Computed values

Q: What does B2GP-PLYP-D3(BJ)//ωB97X-D3(BJ) give for dissociative electron capture by gaseous SbH2I to give SbH2 + I⁻ (remark: not checked against measurements)?
A: The 0 K thermochemical limit for the reaction is -0.81 eV.

Task: estimate the r²SCAN-D4//ωB97X-D3(BJ) result for the gas-phase ion-pair formation e⁻ + GaO2 → GaO⁺ + O⁻ + e⁻ (remark: not checked against measurements).
Answer: 0 K thermochemical limit for the reaction 11.83 eV

Task: estimate the PBE0-D3(BJ)//ωB97X-D3(BJ) result for H-atom loss on electron ionization of gaseous TaH2F3 (products: TaHF3⁺ + H + 2 e⁻) (remark: not checked against measurements).
Answer: 0 K thermochemical limit for the reaction 10.37 eV

Task: estimate the PBE0-D3(BJ)//ωB97X-D3(BJ) result for the gas-phase dissociative electron attachment e⁻ + AlMe(acac) → Al(acac)⁻ + CH3 (acac: acetylacetonato) (remark: not checked against measurements).
Answer: 0 K thermochemical limit for the reaction 1.26 eV

Task: estimate the B2GP-PLYP-D3(BJ)//ωB97X-D3(BJ) result for I-atom loss on electron ionization of gaseous GeBr2I2 (products: GeBr2I⁺ + I + 2 e⁻) (remark: not checked against measurements).
Answer: 0 K thermochemical limit for the reaction 10.27 eV

Q: What does CCSD(T)//ωB97X-D3(BJ) give for the formation of the HfH2Cl⁺/Cl⁻ ion pair in electron collisions with free HfH2Cl2 molecules (remark: not checked against measurements)?
A: The 0 K thermochemical limit for the reaction is 9.40 eV.

Q: What does CCSD(T)//ωB97X-D3(BJ) give for the gas-phase dipolar dissociation e⁻ + Si2H5Cl → SiH2Cl⁻ + SiH3⁺ + e⁻ (parent molecule: chlorodisilane) (remark: not checked against measurements)?
A: The 0 K thermochemical limit for the reaction is 9.49 eV.

Task: estimate the CCSD(T)//ωB97X-D3(BJ) result for the gas-phase dissociative electron attachment e⁻ + SnFI3 → SnFI2⁻ + I (remark: not checked against measurements).
Answer: 0 K thermochemical limit for the reaction -1.64 eV

Task: estimate the ωB97M-V//ωB97X-D3(BJ) result for the gas-phase dissociative electron attachment e⁻ + InMe(iPr) → In(iPr) + CH3⁻ (remark: not checked against measurements).
Answer: 0 K thermochemical limit for the reaction 1.13 eV

Q: What does CCSD(T)//ωB97X-D3(BJ) give for the gas-phase electron-impact dissociative ionization e + AlH(OH) → AlH⁺ + OH + 2e (remark: not checked against measurements)?
A: The 0 K thermochemical limit for the reaction is 12.30 eV.

Task: estimate the B2GP-PLYP-D3(BJ)//ωB97X-D3(BJ) result for the gas-phase dissociative ionization e⁻ + AsH2(NHtBu) → AsH(NHtBu) + H⁺ + 2 e⁻ (remark: not checked against measurements).
Answer: 0 K thermochemical limit for the reaction 16.33 eV

Task: estimate the ωB97M-V//ωB97X-D3(BJ) result for the gas-phase dissociative electron attachment e⁻ + PH2Me → PHMe⁻ + H (remark: not checked against measurements).
Answer: 0 K thermochemical limit for the reaction 2.58 eV

Task: estimate the r²SCAN-D4//ωB97X-D3(BJ) result for dissociative electron capture by gaseous GeHF3 to give GeHF2 + F⁻ (remark: not checked against measurements).
Answer: 0 K thermochemical limit for the reaction 2.08 eV

Q: What does B2GP-PLYP-D3(BJ)//ωB97X-D3(BJ) give for the gas-phase dissociative ionization e⁻ + Ta(OEt) → Ta⁺ + OEt + 2 e⁻ (remark: not checked against measurements; spin-contaminated; an atom's spin-orbit lowering may be too small; a structure keeps a stray imaginary mode)?
A: The 0 K thermochemical limit for the reaction is 11.99 eV.

Task: estimate the B2GP-PLYP-D3(BJ)//ωB97X-D3(BJ) result for the formation of the CF3CH2CF2⁺/F⁻ ion pair in electron collisions with free CF3CH2CF3 molecules (parent molecule: 1,1,1,3,3,3-hexafluoropropane) (remark: not checked against measurements).
Answer: 0 K thermochemical limit for the reaction 10.19 eV

Task: estimate the ωB97M-V//ωB97X-D3(BJ) result for the gas-phase ion-pair formation e⁻ + SnCl2I2 → SnClI2⁺ + Cl⁻ + e⁻ (remark: not checked against measurements).
Answer: 0 K thermochemical limit for the reaction 7.86 eV